Formula & System & Theory & Remark & Result \\
\hline
an isolated pair of neutral Ne and Lu atoms & lowest electronic state found, relative to the separate atoms & scalar-relativistic r²SCAN & not checked against measurements & interatomic potential energy U(r) at r = 0.6 Å 563.0 eV; interatomic potential energy U(r) at r = 0.7 Å 317.3 eV; interatomic potential energy U(r) at r = 0.8 Å 187.0 eV; interatomic potential energy U(r) at r = 0.9 Å 116.3 eV; interatomic potential energy U(r) at r = 1 Å 74.70 eV; interatomic potential energy U(r) at r = 1.1 Å 48.85 eV \\
an isolated pair of neutral C and Y atoms & lowest electronic state found, relative to the separate atoms & scalar-relativistic LDA & not checked against measurements & interatomic potential energy U(r) at r = 0.9 Å 62.10 eV; interatomic potential energy U(r) at r = 1 Å 35.43 eV; interatomic potential energy U(r) at r = 1.1 Å 19.38 eV; interatomic potential energy U(r) at r = 1.2 Å 9.690 eV; interatomic potential energy U(r) at r = 1.3 Å 3.824 eV; interatomic potential energy U(r) at r = 1.4 Å 0.200 eV \\
an isolated pair of neutral B and Xe atoms & lowest electronic state found, relative to the separate atoms & scalar-relativistic LDA & not checked against measurements & interatomic potential energy U(r) at r = 0.15 Å 8889.5 eV; interatomic potential energy U(r) at r = 0.2 Å 5192.1 eV; interatomic potential energy U(r) at r = 0.25 Å 3239.9 eV; interatomic potential energy U(r) at r = 0.3 Å 2137.6 eV; interatomic potential energy U(r) at r = 0.35 Å 1488.5 eV; interatomic potential energy U(r) at r = 0.4 Å 1081.3 eV \\
an isolated pair of neutral V and Co atoms & lowest electronic state found, relative to the separate atoms & scalar-relativistic ωB97M-V & not checked against measurements & interatomic potential energy U(r) at r = 1.1 Å 30.98 eV; interatomic potential energy U(r) at r = 1.2 Å 16.66 eV; interatomic potential energy U(r) at r = 1.3 Å 8.520 eV; interatomic potential energy U(r) at r = 1.4 Å 4.143 eV; interatomic potential energy U(r) at r = 1.5 Å 1.923 eV; interatomic potential energy U(r) at r = 1.6 Å 0.877 eV \\
pair of neutral Y and Zr atoms in vacuum & lowest potential curve found, separated-atom asymptote set to zero & scalar-relativistic CCSD(T) & not checked against measurements & interatomic potential energy U(r) at r = 0.3 Å 9669.1 eV; interatomic potential energy U(r) at r = 0.5 Å 2357.4 eV; interatomic potential energy U(r) at r = 0.6 Å 1291.1 eV; interatomic potential energy U(r) at r = 0.7 Å 774.9 eV; interatomic potential energy U(r) at r = 0.8 Å 489.5 eV; interatomic potential energy U(r) at r = 0.9 Å 314.8 eV \\
pair of neutral Zr and Pt atoms in vacuum & lowest potential curve found, separated-atom asymptote set to zero & scalar-relativistic Hartree-Fock & not checked against measurements & interatomic potential energy U(r) at r = 0.8 Å 664.8 eV; interatomic potential energy U(r) at r = 0.9 Å 398.1 eV; interatomic potential energy U(r) at r = 1 Å 241.3 eV \\
an isolated pair of neutral C and Os atoms & lowest electronic state found, relative to the separate atoms & scalar-relativistic MP2 & not checked against measurements & interatomic potential energy U(r) at r = 0.5 Å 689.8 eV; interatomic potential energy U(r) at r = 0.6 Å 381.4 eV \\
an isolated pair of neutral Ca and Ni atoms & lowest electronic state found, relative to the separate atoms & scalar-relativistic PBE0 & not checked against measurements & interatomic potential energy U(r) at r = 1.1 Å 37.42 eV; interatomic potential energy U(r) at r = 1.2 Å 22.07 eV; interatomic potential energy U(r) at r = 1.3 Å 12.57 eV; interatomic potential energy U(r) at r = 1.4 Å 6.844 eV; interatomic potential energy U(r) at r = 1.5 Å 3.472 eV; interatomic potential energy U(r) at r = 1.6 Å 1.524 eV \\
an isolated pair of neutral Cr and La atoms & lowest electronic state found, relative to the separate atoms & scalar-relativistic CCSD(T) & not checked against measurements; less sure, as one determinant describes the pair poorly & interatomic potential energy U(r) at r = 1.6 Å 7.688 eV \\
pair of neutral Li and Ar atoms in vacuum & lowest potential curve found, separated-atom asymptote set to zero & scalar-relativistic Hartree-Fock & not checked against measurements & interatomic potential energy U(r) at r = 1.2 Å 12.65 eV; interatomic potential energy U(r) at r = 1.3 Å 8.554 eV; interatomic potential energy U(r) at r = 1.4 Å 5.768 eV; interatomic potential energy U(r) at r = 1.5 Å 3.894 eV; interatomic potential energy U(r) at r = 1.6 Å 2.644 eV; interatomic potential energy U(r) at r = 1.8 Å 1.271 eV \\
pair of neutral K and In atoms in vacuum & lowest potential curve found, separated-atom asymptote set to zero & scalar-relativistic r²SCAN & not checked against measurements & interatomic potential energy U(r) at r = 0.6 Å 974.1 eV; interatomic potential energy U(r) at r = 0.7 Å 571.3 eV; interatomic potential energy U(r) at r = 0.8 Å 346.5 eV; interatomic potential energy U(r) at r = 0.9 Å 221.0 eV; interatomic potential energy U(r) at r = 1 Å 146.8 eV; interatomic potential energy U(r) at r = 1.1 Å 100.1 eV \\
pair of neutral Ar and Y atoms in vacuum & lowest potential curve found, separated-atom asymptote set to zero & scalar-relativistic ωB97M-V & not checked against measurements & interatomic potential energy U(r) at r = 0.25 Å 7693.3 eV; interatomic potential energy U(r) at r = 0.3 Å 5045.1 eV; interatomic potential energy U(r) at r = 0.35 Å 3513.3 eV; interatomic potential energy U(r) at r = 0.4 Å 2512.9 eV; interatomic potential energy U(r) at r = 0.45 Å 1786.5 eV; interatomic potential energy U(r) at r = 0.5 Å 1303.9 eV \\
pair of neutral Mo and Re atoms in vacuum & lowest potential curve found, separated-atom asymptote set to zero & scalar-relativistic PBE0 & not checked against measurements & interatomic potential energy U(r) at r = 0.8 Å 631.7 eV; interatomic potential energy U(r) at r = 0.9 Å 371.7 eV; interatomic potential energy U(r) at r = 1 Å 220.1 eV \\
pair of neutral He and Kr atoms in vacuum & lowest potential curve found, separated-atom asymptote set to zero & scalar-relativistic r²SCAN & this method missed its lab check on noble gases' repulsion below 80 eV & interatomic potential energy U(r) at r = 2.2 Å 0.492 eV; interatomic potential energy U(r) at r = 2.4 Å 0.237 eV; interatomic potential energy U(r) at r = 2.6 Å 0.113 eV; interatomic potential energy U(r) at r = 2.8 Å 0.053 eV; interatomic potential energy U(r) at r = 3 Å 0.025 eV \\
an isolated pair of neutral Be and Lu atoms & lowest electronic state found, relative to the separate atoms & scalar-relativistic MP2 & not checked against measurements & interatomic potential energy U(r) at r = 2.4 Å -0.074 eV \\
pair of neutral Si and Ca atoms in vacuum & lowest potential curve found, separated-atom asymptote set to zero & scalar-relativistic ωB97M-V & not checked against measurements & interatomic potential energy U(r) at r = 0.45 Å 897.3 eV; interatomic potential energy U(r) at r = 0.5 Å 667.7 eV; interatomic potential energy U(r) at r = 0.6 Å 399.6 eV; interatomic potential energy U(r) at r = 0.7 Å 260.8 eV; interatomic potential energy U(r) at r = 0.8 Å 180.1 eV; interatomic potential energy U(r) at r = 0.9 Å 122.8 eV \\
an isolated pair of neutral Be and Na atoms & lowest electronic state found, relative to the separate atoms & scalar-relativistic LDA & not checked against measurements & interatomic potential energy U(r) at r = 0.6 Å 90.07 eV; interatomic potential energy U(r) at r = 0.7 Å 53.49 eV; interatomic potential energy U(r) at r = 0.8 Å 33.10 eV; interatomic potential energy U(r) at r = 0.9 Å 21.58 eV; interatomic potential energy U(r) at r = 1 Å 14.87 eV; interatomic potential energy U(r) at r = 1.1 Å 10.79 eV \\
an isolated pair of neutral Rb and Ru atoms & lowest electronic state found, relative to the separate atoms & scalar-relativistic ωB97M-V & not checked against measurements & interatomic potential energy U(r) at r = 0.3 Å 9926.3 eV; interatomic potential energy U(r) at r = 0.35 Å 6679.0 eV; interatomic potential energy U(r) at r = 0.4 Å 4737.2 eV; interatomic potential energy U(r) at r = 0.45 Å 3365.9 eV; interatomic potential energy U(r) at r = 0.5 Å 2402.9 eV; interatomic potential energy U(r) at r = 0.6 Å 1328.0 eV \\
pair of neutral Ar and V atoms in vacuum & lowest potential curve found, separated-atom asymptote set to zero & scalar-relativistic LDA & not checked against measurements & interatomic potential energy U(r) at r = 1.8 Å 2.358 eV; interatomic potential energy U(r) at r = 2 Å 0.665 eV; interatomic potential energy U(r) at r = 2.2 Å 0.046 eV; interatomic potential energy U(r) at r = 2.4 Å -0.131 eV; interatomic potential energy U(r) at r = 2.6 Å -0.152 eV; interatomic potential energy U(r) at r = 2.8 Å -0.134 eV \\
pair of neutral Zn and Rh atoms in vacuum & lowest potential curve found, separated-atom asymptote set to zero & scalar-relativistic r²SCAN & not checked against measurements & interatomic potential energy U(r) at r = 1.3 Å 34.42 eV; interatomic potential energy U(r) at r = 1.4 Å 21.35 eV; interatomic potential energy U(r) at r = 1.5 Å 13.03 eV; interatomic potential energy U(r) at r = 1.6 Å 7.719 eV; interatomic potential energy U(r) at r = 1.8 Å 1.987 eV; interatomic potential energy U(r) at r = 2 Å -0.317 eV \\
pair of neutral Ti and As atoms in vacuum & lowest potential curve found, separated-atom asymptote set to zero & scalar-relativistic Hartree-Fock & not checked against measurements & interatomic potential energy U(r) at r = 2 Å 2.023 eV \\
pair of neutral F and Rb atoms in vacuum & lowest potential curve found, separated-atom asymptote set to zero & scalar-relativistic LDA & not checked against measurements & interatomic potential energy U(r) at r = 1 Å 47.66 eV; interatomic potential energy U(r) at r = 1.1 Å 28.63 eV; interatomic potential energy U(r) at r = 1.2 Å 17.14 eV; interatomic potential energy U(r) at r = 1.3 Å 9.750 eV; interatomic potential energy U(r) at r = 1.4 Å 4.664 eV; interatomic potential energy U(r) at r = 1.5 Å 1.041 eV \\
pair of neutral Cs and Os atoms in vacuum & lowest potential curve found, separated-atom asymptote set to zero & scalar-relativistic PBE0 & not checked against measurements; lacks spin-orbit coupling, which matters here & interatomic potential energy U(r) at r = 2 Å 2.435 eV; interatomic potential energy U(r) at r = 2.2 Å 0.318 eV; interatomic potential energy U(r) at r = 2.4 Å -0.710 eV; interatomic potential energy U(r) at r = 2.6 Å -1.191 eV \\
pair of neutral Ba and Hf atoms in vacuum & lowest potential curve found, separated-atom asymptote set to zero & scalar-relativistic ωB97M-V & not checked against measurements; lacks spin-orbit coupling, which matters here & interatomic potential energy U(r) at r = 1.1 Å 202.3 eV; interatomic potential energy U(r) at r = 1.2 Å 135.1 eV; interatomic potential energy U(r) at r = 1.3 Å 91.56 eV; interatomic potential energy U(r) at r = 1.4 Å 61.80 eV; interatomic potential energy U(r) at r = 1.5 Å 41.88 eV; interatomic potential energy U(r) at r = 1.6 Å 28.49 eV \\
an isolated pair of neutral Al and Pt atoms & lowest electronic state found, relative to the separate atoms & scalar-relativistic Hartree-Fock & not checked against measurements; lacks spin-orbit coupling, which matters here & interatomic potential energy U(r) at r = 0.9 Å 186.6 eV; interatomic potential energy U(r) at r = 1 Å 118.5 eV; interatomic potential energy U(r) at r = 1.1 Å 74.91 eV; interatomic potential energy U(r) at r = 1.2 Å 47.01 eV; interatomic potential energy U(r) at r = 1.3 Å 29.22 eV; interatomic potential energy U(r) at r = 1.4 Å 17.78 eV \\
pair of neutral Y and Ta atoms in vacuum & lowest potential curve found, separated-atom asymptote set to zero & scalar-relativistic ωB97M-V & not checked against measurements & interatomic potential energy U(r) at r = 0.8 Å 584.0 eV; interatomic potential energy U(r) at r = 0.9 Å 358.7 eV; interatomic potential energy U(r) at r = 1 Å 222.9 eV \\
pair of neutral Na and I atoms in vacuum & lowest potential curve found, separated-atom asymptote set to zero & scalar-relativistic Hartree-Fock & not checked against measurements & interatomic potential energy U(r) at r = 1.1 Å 67.40 eV; interatomic potential energy U(r) at r = 1.2 Å 45.59 eV; interatomic potential energy U(r) at r = 1.3 Å 31.72 eV; interatomic potential energy U(r) at r = 1.4 Å 22.45 eV; interatomic potential energy U(r) at r = 1.5 Å 15.90 eV; interatomic potential energy U(r) at r = 1.6 Å 11.04 eV \\
pair of neutral Kr and Te atoms in vacuum & lowest potential curve found, separated-atom asymptote set to zero & scalar-relativistic PBE0 & not checked against measurements & interatomic potential energy U(r) at r = 2.2 Å 2.611 eV; interatomic potential energy U(r) at r = 2.4 Å 1.490 eV; interatomic potential energy U(r) at r = 2.6 Å 1.100 eV; interatomic potential energy U(r) at r = 2.8 Å 0.630 eV; interatomic potential energy U(r) at r = 3 Å 0.315 eV; interatomic potential energy U(r) at r = 3.25 Å 0.125 eV \\
an isolated pair of neutral Mn and Ni atoms & lowest electronic state found, relative to the separate atoms & scalar-relativistic CCSD(T) & not checked against measurements & interatomic potential energy U(r) at r = 0.25 Å 7581.3 eV; interatomic potential energy U(r) at r = 0.3 Å 4888.6 eV; interatomic potential energy U(r) at r = 0.35 Å 3328.4 eV; interatomic potential energy U(r) at r = 0.4 Å 2363.8 eV; interatomic potential energy U(r) at r = 0.45 Å 1635.4 eV; interatomic potential energy U(r) at r = 0.6 Å 583.0 eV \\
pair of neutral C and Si atoms in vacuum & lowest potential curve found, separated-atom asymptote set to zero & scalar-relativistic ωB97M-V & not checked against measurements & interatomic potential energy U(r) at r = 0.7 Å 85.73 eV; interatomic potential energy U(r) at r = 0.8 Å 54.75 eV; interatomic potential energy U(r) at r = 0.9 Å 34.66 eV; interatomic potential energy U(r) at r = 1 Å 20.64 eV; interatomic potential energy U(r) at r = 1.1 Å 10.95 eV; interatomic potential energy U(r) at r = 1.2 Å 4.578 eV \\
pair of neutral Na and Os atoms in vacuum & lowest potential curve found, separated-atom asymptote set to zero & scalar-relativistic PBE0 & not checked against measurements; lacks spin-orbit coupling, which matters here & interatomic potential energy U(r) at r = 1.5 Å 11.20 eV; interatomic potential energy U(r) at r = 1.6 Å 7.737 eV; interatomic potential energy U(r) at r = 1.8 Å 3.033 eV; interatomic potential energy U(r) at r = 2 Å 0.720 eV; interatomic potential energy U(r) at r = 2.2 Å -0.452 eV; interatomic potential energy U(r) at r = 2.4 Å -1.001 eV \\
an isolated pair of neutral Ne and Ca atoms & lowest electronic state found, relative to the separate atoms & scalar-relativistic r²SCAN & not checked against measurements & interatomic potential energy U(r) at r = 0.125 Å 10090.8 eV; interatomic potential energy U(r) at r = 0.15 Å 7393.7 eV; interatomic potential energy U(r) at r = 0.2 Å 4292.2 eV; interatomic potential energy U(r) at r = 0.25 Å 2688.1 eV; interatomic potential energy U(r) at r = 0.3 Å 1798.8 eV; interatomic potential energy U(r) at r = 0.35 Å 1275.7 eV \\